First-principles data

formula; symmetry; system; theory; remark; result
MgLaScPt2; F222; -; HSE12s; -; mean density of states in a window of roughly ±0.4 eV centred on E_F 0.588 states/eV per atom
Ba2HfTaO6; Fm-3m; -; HSE06; -; V/N 14 Å3/atom
Al3BP4; Pmm2; -; LDA; -; formation energy -0.5 eV/atom
laitakarite (Bi4Se2S); -; at 1.5 GPa; HSE06+D3(BJ); -; mean density of states in a window of roughly ±0.2 eV centred on E_F 0.059 states/eV per atom
trigonal HgPbS; P3m1; -; PBEsol; -; "a-axis lattice constant 4.175 Å; unit-cell parameter c 5.291 Å; density 9.144 g/cm3; average distance from each atom to its closest neighbor 2.862 Å; average distance from Pb to its 6 nearest neighbors 2.999 Å"
monoclinic Sr2Zn2In2CdGa3; C2; -; r2SCAN; -; "density 6.150 g/cm3; average distance from each atom to its closest neighbor 2.784 Å; a-axis lattice constant 6.354 Å; cell length b 11.38 Å; unit-cell parameter c 6.398 Å; interaxial angle β in the conventional cell 90.01 deg"
cubic MgPd2Cu; Fm-3m; -; r2SCAN; -; computed E_gap 0.0 eV
orthorhombic Ti2Co2Ag; Immm; -; PET-OMat-S (machine-learned potential); -; "polycrystalline shear modulus in the Voigt-Reuss-Hill approximation 26.44 GPa; Hill-averaged Young's modulus 74.74 GPa; ν_VRH 0.414; polycrystalline longitudinal elastic wave velocity v_l 4.929 km s⁻¹; S-wave velocity of the polycrystalline material 1.891 km s⁻¹; Debye characteristic temperature from elastic data 262.2 K"
MgCdZn3S5; R3m; -; r2SCAN+rVV10; -; formation energy -1.1 eV/atom
orthorhombic MgCdZnTe3; Imm2; -; optPBE-vdW; -; hole effective mass (harmonic mean over directions) 0.261 m_e
tetragonal Sr3AlIn2; P4/mmm; -; r2SCAN; -; V/N 33 Å3/atom
NaCuHgSnSe4; I-4; +2.4% biaxial strain in the (110) plane; PBEsol; without LO-TO splitting; highest Γ-point phonon frequency 211 cm⁻¹
Li2CaOS; P4/mmm; -; r2SCAN+D4; -; formation energy -2.2 eV/atom
Ba2Ca4Se5S; C2; -; PBEsol; doubtful; effective mass of electrons 0.38 m_e
orthorhombic Mg4YSc3Ir2; Amm2; -0.75% biaxial strain parallel to (010); r2SCAN; -; min. optical phonon freq. at Γ (imag. as negative) 89.97 cm⁻¹
orthorhombic BaSrCaFeO5; Imm2; at 2 GPa; PBEsol; -; "mean density of states in a window of roughly ±0.2 eV centred on E_F 0.403 states/eV per atom; spin polarization near the Fermi level -88.56 %; highest spin moment of any atom 2.234 μB"